Compound; System; Functional; Remark; Result
β-Si₃N₄(0001) with mixed OH/NH termination (6.0 and 6.0 groups per nm², respectively); reaction O-H* + MoO2(acac)2 → O-MoO2(acac)* + Hacac (MoO2(acac)2 = bis(acetylacetonato)dioxomolybdenum), at a gas pressure of 10 Pa, in a 1.50 nm² simulation cell; transition-state theory on HSE06-D3(BJ)//r2SCAN+rVV10; "r2SCAN+rVV10 missed its lab check on sticking probabilities; the slab has a lower form"; "log10 of the site-normalised net rate (s⁻¹) at 150 °C, parallel reactions not considered 3.6; log10 of the site-normalised net rate (s⁻¹) at 250 °C, parallel reactions not considered 3.3; log10 of the site-normalised net rate (s⁻¹) at 350 °C, parallel reactions not considered 2.3; log10 of the site-normalised net rate (s⁻¹) at 450 °C, parallel reactions not considered 1.6"
clean W(110) surface; "reaction Hf(NEtMe)4 → Hf(NEtMe)3* + NEtMe* (Hf(NEtMe)4 = tetrakis(ethylmethylamido)hafnium) at a full inhibitor layer of butanethiol (bound by BuSH → C4H9* + S* + ½ H2; 2.7 per nm²), at a gas pressure of 10 Pa, in a 1.48 nm² simulation cell"; transition-state theory on optB88-vdW//r2SCAN+rVV10; "not checked against measurements; its electronic state is in doubt; the inhibitors move aside, over an unknown barrier; the product can fall back, so it assumes a further step that takes 1 s; with estimated vibrations"; "log10 of the site-normalised net rate (s⁻¹) at 150 °C, parallel reactions not considered -24.7; log10 of the site-normalised net rate (s⁻¹) at 250 °C, parallel reactions not considered -23.9; log10 of the site-normalised net rate (s⁻¹) at 350 °C, parallel reactions not considered -23.3"
amorphous WO₃ surface bearing 4.1 OH groups per square nanometer, a model of the native oxide on W metal; "reaction MoCl5 → MoCl4* + Cl* at a full inhibitor layer of butylphosphonic acid (bound by BuPO3H2 + OH* → PC4H10O3* + H2O; 1.4 per nm²), at a gas pressure of 10 Pa, in a 1.46 nm² simulation cell"; transition-state theory on r2SCAN+rVV10; "not checked against measurements; from a constrained structure, not a true saddle; in the adsorbed product the ligand only bridges to the surface; one patch of a glass that a learned potential made; the product can fall back, so it assumes a further step that takes 1 s; with estimated vibrations"; "log10 of the site-normalised net rate (s⁻¹) at 250 °C, parallel reactions not considered -7.4; log10 of the site-normalised net rate (s⁻¹) at 400 °C, parallel reactions not considered -8.7; log10 of the site-normalised net rate (s⁻¹) at 550 °C, parallel reactions not considered -9.6"
clean Cu(111) surface; "reaction [Cl]* + Hf(NMe2)4 → NMe2* + [Cl]Hf(NMe2)3 (Hf(NMe2)4 = tetrakis(dimethylamido)hafnium) at a full inhibitor layer of trichloro(propyl)silane (bound by Si(nPr)Cl3 → SiC3H7Cl2* + Cl*; 2.0 per nm²), at a gas pressure of 10 Pa, in a 1.48 nm² simulation cell"; transition-state theory on r2SCAN+rVV10; "not checked against measurements; from a constrained structure, not a true saddle; the separated products may be too high; with estimated vibrations"; "log10 of the site-normalised net rate (s⁻¹) at 150 °C, parallel reactions not considered -9.8; log10 of the site-normalised net rate (s⁻¹) at 250 °C, parallel reactions not considered -8.9; log10 of the site-normalised net rate (s⁻¹) at 350 °C, parallel reactions not considered -8.3"